{"formula": "one H atom on free-standing graphene with a six-atom hole (one ring) whose 6 rim atoms each carry one H", "case": "landing-site geometry", "xc": "HSE06-D3(BJ) on r2SCAN+rVV10 geometries", "net spin magnetisation [Bohr magnetons]": 1}
{"formula": "first transition state in the aqueous cleavage of the Si-O bond of Si(OH)3-OAs(OH)2 (a cluster model of arsenic-doped oxide) by HF2⁻ with NH4⁺", "case": "3 further explicit waters, etchant at 1 mol/L, its parts already together, associative path; at this point: Si-F forms", "xc": "ωB97M-V/SMD//B3LYP-D4", "bond order (Wiberg) of the Si–O linkage to the departing fragment": 0.71, "q_IAO(central Si) [e]": 1.89, "leaving O atom charge (IAO) [e]": -0.97, "Wiberg index of the developing Si···F bond": 0.22}
{"formula": "N-terminated rock-salt TaN(111) / CsCl-type RuAl(110) junction", "case": "lower crystal first, 12:8 ratio of surface cells, max. strain 2.2%, 8° between close-packed directions of adjacent crystals", "xc": "PBEsol", "remark": "the same calculation in r2SCAN missed its lab check; an idealized interface; a layer is distorted or partly rebuilt; this functional has a lower form; counted to the lower form of the bare face", "work of adhesion of RuAl on TaN [J/m^2]": 1.62}
{"formula": "4H-silicon carbide", "sg": "P63mc, No. 186", "case": "O substitutional on C paired with a Sc substitutional on Si, C_h–Si_k site pair, total magnetization 0 μ_B (q = +1) and 1 μ_B (q = 0)", "xc": "HSE06", "remark": "from an extrapolated curve; such values missed their lab check", "Franck–Condon relaxation energy in charge state 0 after a vertical transition from charge state +1 [eV]": 0.87, "dimensionless Huang–Rhys coupling constant S for the defect relaxing in charge state 0 from its charge +1 geometry": 21}
{"formula": "initially bare Si(100), with buckled dimers (p(2×2)), then modified (added H: 1.7 per nm²)", "case": "recoil ejection of H from the surface, kick along the outward normal to the H atom, which has 1 H-Si bond to the surface and is outermost, 1.18 nm² cell at 0 K", "xc": "r2SCAN", "remark": "this method missed its lab check on differences between elements' cohesive energies", "unrelaxed binding energy of H (cost of removal as a neutral atom, all atoms fixed) [eV]": 3.49}
{"formula": "otherwise Cl-covered Si(001)-(2×1) with SB steps (rebonded)", "case": "reaction H* + H* → H2(g) (recombinative desorption) at two neighbouring rebonded atoms at a step's foot (Si-H and Ge-H), 4.73 nm² surface cell", "xc": "r2SCAN+rVV10", "change in activation barrier due to zero-point energy [eV]": -0.09, "zero-point vibrational energy (ZPVE) correction to the reaction energy for forming the separated products [eV]": -0.15}
{"formula": "clean Ge(001)-2×1", "case": "reaction Si2H6(g) → Si2H5* + H* (dissociative adsorption; Si2H5 goes to the Ge atom and H to the B atom) at the two atoms of one dimer (bare Ge and bare B), 2.56 nm² cell", "xc": "rev-vdW-DF2//r2SCAN+rVV10", "remark": "r2SCAN+rVV10 missed its lab check on barriers; a barrierless path may exist; one fragment hasn't reached its own site; other bonds change too", "backward reaction barrier [eV]": 0.42}
{"formula": "clean Mo(110)", "case": "band of the umbrella of CH3 bonded to three Mo (one mode per cell) at the reacting site after the step Pt(MeCp)Me3 → Pt(MeCp)Me2* + Me*, cell area 1.1 nm²", "xc": "PBEsol", "remark": "such values missed their lab check in r2SCAN+rVV10; other bonds also changed, which the equation doesn't show; the product may have lower forms", "harm. freq. [cm⁻¹]": 1243}
{"formula": "hydroxylated m-ZrO2(001) (7.5 μ-OH per nm²)", "case": "band of the bend of OH bonded to two Zr (the 3rd highest in wavenumber of 4 such; one mode per cell) at the reacting site after the step O-H* + HfCl4 → O-HfCl3* + HCl, cell area 1.1 nm²", "xc": "rev-vdW-DF2", "remark": "such values missed their lab check in r2SCAN+rVV10; the product may have lower forms", "harm. freq. [cm⁻¹]": 683}
{"formula": "solid Hf(C9H19O4Si2)2(OSiMe3)2 (C9H19O4Si2 has SMILES C[Si](C)(C)OC(=O)C=C([O-])O[Si](C)(C)C)", "case": "molecular crystal, space group C2/c, Z = 2 in the primitive cell, hypothetical structure based on the Zr analogue", "xc": "rev-vdW-DF2", "calculated density [g/cm3]": 1.396, "lattice parameter along the unique axis [Å]": 11.075, "Γ-point frequency of the lowest optical branch [cm⁻¹]": 19}
{"formula": "2H-aluminum nitride", "case": "B substitutional on Al paired with a Ga substitutional on Al, charge +1, spin 1/2, about C1 symmetry, nucleus: Al with 4 N at 1.86 to 1.88 Å, 1.88 Å from the atom with the most spin, the higher in isotropic coupling's size of 2 such", "xc": "r2SCAN on HSE06 geometries", "N↑ − N↓ in the atom's Voronoi cell [electrons]": -0.002}
{"formula": "substitutional P on the Ta site in amorphous Cu50Ta50", "case": "site average", "xc": "PBEsol on r2SCAN geometries", "remark": "not checked against measurements; a learned potential made the glass; some hops differ from the host atom's; only 1 site gave a value; sites were chosen for an easy hop of the host's atom", "dopant–vacancy pair binding energy, adjacent Ta vacancy, positive if attractive [eV]": -0.02}
{"formula": "C dangling bond (three Si back bonds) near the interface of SiO2 with the polar faces of 4H-SiC", "case": "0.8 Å into the 4H-SiC from interface 2, the C face, (000-1), of 4H-SiC against SiO2, total charge +1, reaction: among the atoms of C-H + H in a bond of the channel, a step that breaks C-H and Si-H and forms C-H and C-Si", "xc": "HISS + transition-state theory with a kT/h prefactor", "remark": "one path at one site in one model; a more direct path may be much lower; the same calculation in HSE06 missed its lab check", "common logarithm of the forward rate coefficient in s⁻¹, with zero-point correction, at 125 °C": 1.4, "common logarithm of the forward rate coefficient in s⁻¹, with zero-point correction, at 400 °C": 6.3}
{"formula": "non-crystalline In–Ga–Zn oxide with [In]:[Ga]:[Zn] = 2:1:3", "case": "Ga atom (bonded to 5 O; 3.99 Å from the defect) at an O vacancy holding one H (charge +1; as H on metal; the missing O was bonded to 1 Ga and 2 Zn; nearest metals Ga at 1.8 Å, Zn at 1.9 Å, Zn at 2.1 Å, Zn at 2.9 Å and Ga at 3.3 Å)", "xc": "r2SCAN", "remark": "not checked against measurements; a learned potential made the glass; without the cell's charged background, about 0.2 eV higher per unit of positive charge; with the core hole its sign may differ", "Ga 1s BE shift (initial state only) vs. mean Ga BE of the defect-free film [eV]": 0.35, "Ga 1s binding energy shift without final-state effects, relative to the same atom in the absence of the defect [eV]": 0.17}
{"formula": "hexagonal boron nitride", "case": "O substitutional on N paired with a B vacancy, at the measured lattice, charge 0, spin 1, about C2v symmetry, nucleus: B with 3 N at 1.40 to 1.46 Å, 1.4 Å from the atom with the most spin, mean of 2 alike", "xc": "DD-PBE0 on HSE06 geometries", "isotropic hyperfine parameter a for ¹¹B [MHz]": -6.43, "axial part b of the boron-11 hyperfine tensor (where A∥ = a + 2b) [MHz]": 3.61, "nuclear quadrupole coupling constant of ¹¹B [MHz]": 3.51, "N↑ − N↓ in the atom's Voronoi cell [electrons]": 0.003}
{"formula": "clean Pt(111)", "case": "reaction WF6 → WF5* + F* (dissociative adsorption), 1.07 nm² surface cell", "xc": "RPBE//r2SCAN+rVV10", "remark": "r2SCAN+rVV10 missed its lab check on barriers; a higher saddle may lie on the way; its electronic state is in doubt", "ΔE‡ (from the adsorbed state) [eV]": 1.81, "transition-state energy relative to the separated reactants [eV]": 2.11, "backward reaction barrier [eV]": 0.25, "ΔE‡_overall, largest rise from any state to a subsequent one [eV]": 2.11}
{"formula": "aminated (001)-oriented monoclinic HfO2 with surface densities of 3.8 nm⁻² for bridging NH2 and 3.8 nm⁻² for bridging OH", "case": "C atom (bonded to 2 H, O and C) of intact adsorbed EtOH, areal coverage of 0.95 per square nanometer", "xc": "HSE06 ΔSCF on r2SCAN+rVV10 geometries", "remark": "not checked against measurements; the surface is metastable, as it has a lower form", "C 1s binding energy shift relative to gas-phase C2H5OH (C bonded to 2 H, O and C) [eV]": -0.53}
{"formula": "NH2NH adsorbate on Ir(111) with a preadsorbed Me-amd density of 2.5 nm⁻²", "case": "1.61 nm² cell, Me-amd: N,N'-dimethylacetamidinate", "xc": "rev-vdW-DF2", "q_ads (Bader) [e]": -0.19, "ΔΦ_ads [eV]": -0.29, "highest harmonic wavenumber of the adsorbate [cm⁻¹]": 3320}
{"formula": "B1 magnesium oxide", "case": "B substitutional on Mg paired with an O vacancy, charge 0, spin 1/2, about Cs symmetry, nucleus: O with 5 Mg at 1.96 to 2.05 Å, 2.81 Å from the atom with the most spin, mean of 2 alike", "xc": "r2SCAN on HSE06 geometries", "remark": "in a test radical the isotropic part was over 25% off the all-electron value", "Fermi contact hyperfine coupling a_iso of ¹⁷O [MHz]": -28.8, "uniaxial hyperfine constant b of the oxygen-17 nucleus (A∥ = a + 2b) [MHz]": -4.78}
{"formula": "a-In-W-Zn-O (In:W:Zn = 3:1:2) containing an H_i defect", "case": "site average", "xc": "HSE06 (relaxed in HSE06)", "remark": "a learned potential made the glass; not checked against measurements; in r2SCAN it would probably ionise first at some sites", "lowest E_m for one H jump from metal to metal, charge -1 [eV]": 0.90}
{"formula": "strontium-doped Hf0.5Zr0.5O2 in the polar Pca2_1 phase, Sr on 3.12% of cation sites with compensating V_O on 1.56% of O sites", "case": "(001) layer under equibiaxial strain of +2%, one Zr16Hf15SrO63 special quasi-random cell, domain-wall-free polarization reversal through the tetragonal phase", "xc": "HSE06 on r2SCAN+rVV10 geometries", "remark": "the band's highest image may be no saddle; the tetragonal structure is no minimum here, so the path may pass by others", "calculated energy band gap (at the transition state) [eV]": 5.35}
{"formula": "O vacancy with 2 N in place of 2 O beside it near the interface of orthorhombic HfO2(100) on amorphous SiO2", "case": "in orthorhombic HfO2, 0.3 Å from interface 1", "xc": "r2SCAN", "remark": "one site in one model; shallow levels aren't counted; the defect moves or rebonds away from this site; includes a wider rearrangement of the stack", "favoured charge state with the Fermi level at the valence band edge of orthorhombic HfO2 [e]": 3, "q_stable at E_F = E_CBM of orthorhombic HfO2 [e]": -2}
{"formula": "reaction Co(tmeda)Cl2* → Co(CH3N(CH3)CH2CHN(CH3)CH3)Cl2* + H* on Si-terminated CoSi2(111) precovered with 8.1 Cl per nm²", "case": "1.49 nm² cell, tmeda: tetramethylethylenediamine", "xc": "harmonic transition-state theory on r2SCAN+rVV10//rev-vdW-DF2", "remark": "the same calculation in rev-vdW-DF2 missed its lab check on clean surfaces' barriers; the surface itself rearranges; the barrier may be far too high, as the path may not begin at the reactant's lowest pose; may be too fast, as any rise to the separated fragments isn't counted", "200 °C forward rate constant, log10(k/s⁻¹)": -11.8, "300 °C forward rate constant, log10(k/s⁻¹)": -7.5, "400 °C forward rate constant, log10(k/s⁻¹)": -4.5}
{"formula": "amorphous InZnO_x (In/Zn = 1/5)", "case": "O atom (bonded to 4 Zn; 3.37 Å from the defect) at two interstitial H from a split H2 (charge 0; as one H on metal and a hydroxyl; the metals nearest to either H are Zn at 1.6 Å, Zn at 2.4 Å, Zn at 2.5 Å, In at 2.6 Å and In at 2.7 Å)", "xc": "r2SCAN", "remark": "not checked against measurements; a learned potential made the glass; includes a lasting rearrangement of the glass; with the core hole its sign may differ", "O 1s BE shift (initial state only) vs. mean O BE of the defect-free film [eV]": 0.23, "O 1s binding energy shift without final-state effects, relative to the same atom in the absence of the defect [eV]": 0.09}
{"formula": "atomic Cl adsorbed on Al/Rh-terminated RhAl(110) precovered with 6.9 Al(CH3) per nm²", "case": "1.01 nm² cell", "xc": "RPBE//rev-vdW-DF2", "remark": "the same calculation in rev-vdW-DF2 missed its lab check on clean surfaces; the layer rearranges into a higher form than its reference, and a lower one may exist", "ΔE_ads (negative for stable adsorption) [eV]": -2.07, "weakening of adsorption relative to the clean surface (positive if weaker) [eV]": 0.94}
{"formula": "amorphous GaZnO_x (Ga/Zn = 5/1)", "case": "O atom (bonded to 3 Ga; 3.62 Å from the defect) at an O vacancy (charge 0; the missing O was bonded to 1 Ga and 2 Zn; nearest metals Ga at 1.5 Å, Zn at 1.6 Å, Zn at 2.5 Å, Ga at 3.2 Å and Ga at 3.5 Å)", "xc": "LAK on r2SCAN geometries", "remark": "such values missed their lab check; a learned potential made the glass", "¹⁷O quadrupolar coupling constant C_Q [MHz]": 4.68}
{"formula": "clean Al(111)", "case": "O atom (bonded to C and Al, and to Al of the surface) of intact adsorbed AlMe2(OiPr), areal coverage of 0.91 per square nanometer", "xc": "PBEsol ΔSCF on r2SCAN+rVV10 geometries", "remark": "its lab check passed, but had no case like this", "O 1s binding energy (referenced to the Fermi level, calibrated to one measured line) [eV]": 532.30}
{"formula": "gas-phase formation of Ga(CH3)F2 and Ga(CH3)2F from GaF3 and Ga(CH3)3 via ligand exchange", "xc": "ωB97X-D3(BJ)", "298 K reaction entropy at 1 bar [J/(mol K)]": 20.6, "zero-point energy correction to the reaction enthalpy [kJ/mol]": 2.1}
{"formula": "bare GaAs(110)", "case": "O atom (bonded to C and Si, and to Ga of the surface; one of 2 alike) of intact adsorbed Si(OEt)4, coverage 0.74 per nm²", "xc": "HSE06 ΔSCF on r2SCAN+rVV10 geometries", "remark": "its lab check passed, but had no case like this", "O 1s binding energy (referenced to the vacuum level of the adsorbate-free surface, calibrated to one measured line) [eV]": 538.04}
{"formula": "amorphous GeSe2 network", "case": "reaction Ge-Se + H2O → Ge-OH + H-Se of one molecule with one Ge-Se bond, one scissile bond of 2.34 Å selected for a low-lying transition state, with 4 Se around the target Ge and 2 Ge around the leaving Se, whose other bond is at 103° to it", "xc": "r2SCAN+rVV10", "remark": "this method missed its lab check on reaction energies; a learned potential made the glass", "energy change on reaction, starting from the free gas and the gas-free glass (negative when favoured) [eV]": 0.16}
{"formula": "additional O atom in a-Ti60Ni40", "case": "one supercell, lowest-energy site, neighbors Ti 2.09, Ti 2.09, Ti 2.12, Ti 2.13, Ti 2.14, Ti 2.17 Å, no zero-point energy", "xc": "RPBE on rescaled r2SCAN geometries", "remark": "not checked against measurements; a learned potential made the glass", "lowest site solution energy per atom referenced to gaseous O2 in its triplet state [eV]": -4.92}
{"formula": "gas-phase dissociation MoO2(NEtMe) → MoO2 + NEtMe", "xc": "CCSD(T)//ωB97X-D3(BJ)", "remark": "not checked against measurements; some of this molecule's thresholds have a large triples correction", "D_0 [eV]": 4.06}